MgTa4VO12 (space group P1)
functional: r²SCAN+U
shear modulus: 77 GPa
modulus of elasticity in tension: 191 GPa

ilmenite MgTiO3
functional: Meep, on r²SCAN+U with the gap of HSE06
wire-grid polarisation extinction ratio for 365 nm light: 0.0 dB
wire-grid transmittance T at λ = 365 nm: 96 %

Li2Cd2O3 (space group C2/m)
functional: Boltzmann equation in r²SCAN
coherence fraction κ_C/(κ_P + κ_C) at 300 K from r2SCAN BTE calculations: 7.15 %
highest-to-lowest directional ratio of lattice thermal conductivity κ_l at 300 K obtained by solving the BTE with r2SCAN force constants: 1.93
lowest principal lattice thermal conductivity at 300 K from the phonon Boltzmann equation with r2SCAN force constants: 3.46 W m-1 K-1
average frequency-normalised phonon broadening at 300 K at the r2SCAN level: 4.3 %
average lattice thermal conductivity at 300 K (r2SCAN): 5.58 W m-1 K-1

HgInAsSe (space group R3m)
functional: HSE
valence band complexity factor N_v*K* from HSE06: 1.0
hole mass m_h along the lowest-mass direction with the HSE06 hybrid functional: 0.23 m_e
maximum effective mass of holes over all directions with the HSE06 hybrid functional: 0.87 m_e
smallest HSE06-calculated vertical energy distance from the hole band to the next band near the VB edge: 0.07 eV
assured valence-band Fermi surface complexity factor N_v*K* from HSE06: 1.0
assured valence-band density of states effective mass at the HSE06 level: 0.31 m_e

CuAl3P2Se2 (space group P-4m2)
functional: HSE06 with spin-orbit coupling where it matters, at 300 K
m*_DOS,h (HSE06): 1.30 m_e

Ag2ZnGeS4 (space group Pc)
functional: HSE
computed electronic band gap: 2.30 eV
observed: Ag2ZnGeS4 (tetragonal, I-42m): band gap = 2.5 eV

LiV3O8 (space group P2_1/m)
functional: r²SCAN+rVV10
ΔH_f: -2.54 eV atom⁻¹

BiPS4 (space group Ibca), (1 1 2) surface
functional: r²SCAN+rVV10
surface formation energy: 0.29 J/m²

Ag2HgGeSe4 (space group I-42m)
functional: HSE
computed minimum direct energy gap: 0.49 eV
computed band gap with SOC: 0.40 eV

InGa2Sb3 (space group Cc)
functional: r²SCAN
compression modulus: 50 GPa

CsIrP (space group P4/nmm)
functional: Ziman's formula (on r²SCAN's electron-phonon coupling, with PBEsol's spin-orbit correction)
phonon-limited TCR at 300 K (r2SCAN, including any SOC correction): 0.378 % per K

Sr4RuO6 (space group R-3c)
functional: r²SCAN
magnetic moment per atom: 0.00 μ_B/atom